orthorhombic Nb13Rh3 (space group Amm2), Rh-site Au (next to 12 Nb and 2 Rh), substitution level 1/6 by HSE -> energy of substitution 1.02 eV